| Formula | System | Method | Remark | Result |
|---|---|---|---|---|
| the reaction Ni(CH2CHCH2)(Cp)* → Ni(CH2CHCH)(Cp)* + H* on Ni(111) | - | optB88-vdW//rev-vdW-DF2 | the same calculation in rev-vdW-DF2 missed its lab check; the barrier may be too low, as DFT didn't follow the whole path | activation energy from the adsorbed reactant 0.55 eV; E_TS relative to the gas-phase reactant -0.48 eV |
| the reaction SiF2N(CH3)2* → N(CH3)2* + SiF2* on Ru/Si-terminated CsCl-type RuSi(110) | - | RPBE//rev-vdW-DF2 | - | activation energy from the adsorbed reactant 0.95 eV |
| the reaction H2* → 2 H* on Rh(111) precovered with 1.3 (Cp) per nm² | 1.57 nm² cell | rev-vdW-DF2 | this method missed its lab check on clean surfaces' barriers; it may split as it lands | activation energy from the adsorbed reactant 0.00 eV |
| HF* → F* + H* on Si-terminated CoSi2(111) | - | r²SCAN+rVV10//rev-vdW-DF2 | the same calculation in rev-vdW-DF2 missed its lab check | activation energy from the adsorbed reactant 0.28 eV; E_TS relative to the gas-phase reactant 0.04 eV |
| Cl loss from SiClF3* to give SiF3* and Cl* on the Si-terminated (10-11) facet of hexagonal-phase MoSi2 | - | RPBE//rev-vdW-DF2 | the reactant is unbound in this method, so this means little | activation energy from the adsorbed reactant 0.97 eV |
| scission of SiF4* into SiF3* and F* on the (011) face of IrSi terminated by Si (axes b < a < c) | - | r²SCAN+rVV10//rev-vdW-DF2 | the same calculation in rev-vdW-DF2 missed its lab check | activation energy from the adsorbed reactant 0.52 eV; E_TS relative to the gas-phase reactant 0.19 eV |
| SiHI2* dissociation to SiI2* and H* on NiSi(010) with mixed Ni/Si termination (indexed with b < a < c) | - | rev-vdW-DF2 | this method missed its lab check; a bond is so stretched that an adsorbate may be little more than its pieces; the barrier may be far too high, as the path may not begin at the reactant's lowest pose | activation energy from the adsorbed reactant 0.33 eV |
| surface reaction CHICO_ads → CICO_ads + H_ads on single-crystal Ru(0001) | - | rev-vdW-DF2 | this method missed its lab check; probably too high; only an estimate, as no saddle converged; further bonds break past the saddle; the top lies below the separated reactants or products | activation energy from the adsorbed reactant 0.78 eV; E_TS relative to the gas-phase reactant -2.54 eV |
| reaction Mo((CH3)3CN)2(N(CH3)2)2* → Mo((CH3)3CN)2(CH3NCH2)(N(CH3)2)* + H* on Mo/N-terminated β-Mo2N(001) | - | RPBE//rev-vdW-DF2 | the program warned about an electronic state | activation energy from the adsorbed reactant 0.98 eV; E_TS relative to the gas-phase reactant 0.11 eV |
| surface reaction CH3CHOH_ads → CH3CHO_ads + H_ads on single-crystal Ir(111) | - | optB88-vdW//rev-vdW-DF2 | the same calculation in rev-vdW-DF2 missed its lab check | activation energy from the adsorbed reactant 0.71 eV |
| CH3C(CH2)N* → CH3CCH2* + N* on the Al-terminated θ-CuAl2(001) surface | - | rev-vdW-DF2 | this method missed its lab check | activation energy from the adsorbed reactant 1.12 eV |
| CH3OH(ads) → CH2OH(ads) + H(ads) on Mo(110) at a CH2CHCH2 precoverage of 2.7 nm⁻² | surface cell area 1.12 nm² | r²SCAN+rVV10//rev-vdW-DF2 | the same calculation in rev-vdW-DF2 missed its lab check on clean surfaces' barriers | activation energy from the adsorbed reactant 0.87 eV; reverse E_a relative to isolated adsorbed products 1.36 eV; ΔΔE_TS (covered − clean, each vs. gas phase) 0.37 eV |